First-principles data

Ga3PAsSb (space group P3m1), (11-20) surface, 8.0 Å film | r2SCAN (remark: doubtful: it includes the strain energy of another functional's geometry) | surface energy σ 0.59 J m⁻²
ordered W0.5Mo0.5SeTe (space group P3m1), neutral Te-on-Se antisite (Te_Se) (site 1 of 4), 48-atom cell | WC | calculated largest energy gap near the Fermi level 0.290 eV | calculated occupied-unoccupied gap 0.290 eV
ZrGeTe (space group P4/nmm), (100) surface, 11.6 Å film | SevenNet-0 (machine-learned potential) | surface energy σ 1.02 J m⁻²
ScTaC2 (space group R-3m), (11-20) surface, 9.5 Å film | PET-MAD-S 1.6 (machine-learned potential) | surface energy σ 3.26 J m⁻²